| Crystal | System | Functional | Remark | Result |
|---|---|---|---|---|
| β-Si3N4(0001) with no adsorbed species | band of the N-C stretch of CH2 bonded to C and N (mixed with the C-C stretch of CH3 bonded to C; the 3rd highest in wavenumber of 4 such; 2 modes per cell) at the reacting site after the step Hf(NEtMe)4 → Hf(NEtMe)3* + NEtMe*, A_cell = 1.5 nm² | rev-vdW-DF2 | not checked against measurements; the product may have lower forms | IR band intensity per simulation cell (electric field along the surface normal) 51 km/mol |
| bare Si(100), with buckled dimers (p(2×2)) | band of the skeletal bend at N bonded to two C and Si (mixed with the motion of the slab's own bonds; skeletal bend at Si bonded to N and three Si; the lower in wavenumber of 2 such; one mode per cell) at the reacting site after the step Hf(NEtMe)4 → Hf(NEtMe)3* + NEtMe*, 1.2 nm² cell | r2SCAN+rVV10 | not checked against measurements; the product may have lower forms; less sure, as it couples to atoms that were held | IR band intensity per simulation cell (electric field along the surface normal) 0.4 km/mol |
| InGaZnO4 (amorphous, surface OH: 6.9 nm⁻²) | band of the bend of OH bonded to Ga (2 modes per cell) at the reacting site before the step O-H* + O-SiH2(NHtBu)* → (O)2SiH2* + tBuNH2 (earlier: SiH2(NHtBu)2 binds at O-H and loses NHtBu as tBuNH2), A_cell = 1.2 nm² | r2SCAN+rVV10 | not checked against measurements; one small patch, and a learned potential made the glass | IR band intensity per simulation cell (electric field along the surface normal) 5.0 km/mol |
| Ru(0001) (clean) | band of the torsion of CH3 bonded to Ru and Si (2 modes per cell) at the reacting site before the step Cl* + SiMe3* → SiMe3Cl (earlier: SiMe3Cl dissociates at its bond to Cl), A_cell = 1.0 nm² | r2SCAN+rVV10 | not checked against measurements | IR band intensity per simulation cell (electric field along the surface normal) 5.7 km/mol |
| bare Rh(111) | band of the wag of CH2 bonded to C and two Rh (one mode per cell) at the reacting site before the step Et* + H* → C2H6 (earlier: C2H6 dissociates at a bond to H), 1.0 nm² cell | PBEsol | not checked against measurements | IR band intensity per simulation cell (electric field along the surface normal) 0.7 km/mol |
| α-cristobalite SiO2(101) with 4.9 single silanols per nm² | band of the O-H stretch of weakly hydrogen-bonded OH bonded to Si (the higher in wavenumber of 2 such; one mode per cell) at the reacting site before the step O-SiMe3* + AlMe2(OiPr) → O-AlMe(OiPr)* + SiMe4 (earlier: SiMe3(NMe2) binds at O-H and loses NMe2 as HNMe2), 1.6 nm² cell | PBEsol | not checked against measurements | IR band intensity per simulation cell (electric field along the surface normal) 0.6 km/mol |
| bare hexagonal La2O3(0001) | band of the La-O stretch of O bonded to La and Mo (mixed with the antisymmetric La-O stretch of O bonded to three La and Mo; the lower in wavenumber of 2 such; 2 modes per cell) at the reacting site after the step MoO2Cl2 → MoO2Cl* + Cl*, A_cell = 1.2 nm² | PBEsol | not checked against measurements; the product may have lower forms; rough, from few k-points | infrared band strength per cell, summed over the two in-plane axes 22 km/mol |
| hydrogen-covered (100) face of Si0.5Ge0.5 (2×1 phase, one H bound to each dimer atom) | band of the N-C stretch of CH2 bonded to C and N (mixed with the C-C stretch of CH3 bonded to C; the lower in wavenumber of 2 such; one mode per cell) at the reacting site after the step Si-H* + Hf(NEtMe)4 → Si-Hf(NEtMe)3* + HNEtMe, A_cell = 1.2 nm² | PBEsol | not checked against measurements; one random arrangement of the alloy; the product may have lower forms | IR band intensity per simulation cell (electric field along the surface normal) 0.7 km/mol |
| hydroxylated monoclinic HfO2(001), with 7.6 bridging OH per nm² | band of the antisymmetric Hf-O stretch of O bonded to two Hf and Mo (mixed with the Hf-O stretch of O bonded to two Hf and Mo; antisymmetric Mo-O stretch of O bonded to two Hf and Mo; the lower in wavenumber of 2 such; one mode per cell) at the reacting site after the step O-H* + O-MoO2Cl* → (O)2MoO2* + HCl (earlier: MoO2Cl2 binds at O-H and loses Cl as HCl), 1.1 nm² cell | r2SCAN+rVV10 | not checked against measurements; the product may have lower forms; less sure, as it couples to atoms that were held | IR band intensity per simulation cell (electric field along the surface normal) 5.0 km/mol |
| OH-terminated α-Al2O3(0001) with 15.3 bridging OH nm⁻² | band of the symmetric Al-O stretch of OH bonded to two Al and Hf (mixed with the symmetric Hf-O stretch of OH bonded to Hf; one mode per cell) at the reacting site before the step O-H* + O-Hf(OH)3* → (O)2Hf(OH)2* + H2O (earlier: HfCl4 binds at O-H and loses Cl as HCl, then H2O replaces the grafted group's Cl with OH, releasing HCl (three times)), A_cell = 1.4 nm² | PBEsol | not checked against measurements; less sure, as it couples to atoms that were held | IR band intensity per simulation cell (electric field along the surface normal) 1.5 km/mol |
| Mo(110) (clean) | band of the rock of CH3 bonded to Mo and Si (the 3rd highest in wavenumber of 3 such; one mode per cell) at the reacting site after the step SiHMe3 → SiMe3* + H*, A_cell = 1.1 nm² | r2SCAN+rVV10 | not checked against measurements; the product may have lower forms | IR band intensity per simulation cell (electric field along the surface normal) 0.0 km/mol |
| p(2×2)-O on Ir(111) at a quarter monolayer in fcc hollows | band of the skeletal bend at C bonded to three C and Ru (mixed with the skeletal bend at CH bonded to two C and Ru; the 3rd highest in wavenumber of 4 such; 2 modes per cell) at the reacting site after the step Ru(EtCp)2 → C14H17Ru* + H* (Ru(EtCp)2 dissociates at a C-H bond of an ethyl's CH3), A_cell = 1.0 nm² | PBEsol | not checked against measurements; the product may have lower forms | IR band intensity per simulation cell (electric field along the surface normal) 1.5 km/mol |